Simulation summary

According to DFT (r2SCAN), selenium replacing nitrogen ($\mathrm{Se_{N}}$) in AgBC$_{4}$N$_{4}$ (silver tetracyanoborate) [P-43m] (1 out of 16) has a substitution energy E$_{sub}$ of 2.87 eV. According to PET-MAD-S 1.6+D3(BJ) (machine-learned potential), platinum replacing antimony ($\mathrm{Pt_{Sb}}$) (3-fold site) in Sb$_{2}$AsS$_{2}$ [C2/m] (1 out of 12) has a substitution energy E$_{sub}$ of 0.83 eV. At the PET-OMat-S (machine-learned potential) level, Ti substituting for Hf in Hf4GeSi [P4/mcc] (1 in 16) shows a substitution energy E$_{sub}$ of 0.24 eV. According to DFT (r2SCAN), zinc replacing gallium ($\mathrm{Zn_{Ga}}$) (site 2 of 4) in ordered Ga$_{0.5}$Al$_{0.5}$As$_{0.625}$Sb$_{0.375}$ [P3m1] (1 out of 12) has a substitution energy E$_{sub}$ of 0.48 eV. According to DFT (PBEsol), oxygen replacing phosphorus ($\mathrm{O_{P}}$) (site 1 of 2) in In$_{3}$NPAs [Cm] (1 out of 6) has a substitution energy E$_{sub}$ of -1.50 eV. At the r²SCAN+D3(BJ) level, Si substituting for P (site 4 of 4) in In3Al3P4As2 [P3m1] (1 in 12) (remark: doubtful: it includes the strain energy of another functional's geometry) shows a substitution energy E$_{sub}$ of 2.22 eV. According to r²SCAN+rVV10, aluminum replacing indium ($\mathrm{Al_{In}}$) in inverse perovskite Ti$_{3}$InN (1 out of 8) has a substitution energy E$_{sub}$ of -0.39 eV. According to hybrid DFT (HSE06), aluminum replacing platinum ($\mathrm{Al_{Pt}}$) in LaPtAs [P6$_{3}$/mmc] (1 out of 8) has a substitution energy E$_{sub}$ of 2.22 eV. At the r²SCAN+D3(BJ)+SOC level, As substituting for P in Cu2PS4 [I-42m] (1 in 8) (remark: doubtful: it includes the strain energy of another functional's geometry) shows a substitution energy E$_{sub}$ of 0.96 eV. At the DFT (r2SCAN) level, silicon replacing bismuth ($\mathrm{Si_{Bi}}$) in tetragonal zircon BVO (1 out of 6) shows a substitution energy E$_{sub}$ of -0.66 eV. According to r²SCAN+rVV10, aluminum replacing platinum ($\mathrm{Al_{Pt}}$) in PtAg$_{3}$ [Pm-3m] (1 out of 8) has a substitution energy E$_{sub}$ of -0.33 eV. According to r²SCAN+SOC, titanium replacing zirconium ($\mathrm{Ti_{Zr}}$) in Hf$_{3}$ZrO [R-3m] (1 out of 7) (remark: doubtful: it includes the strain energy of another functional's geometry) has a substitution energy E$_{sub}$ of 0.13 eV.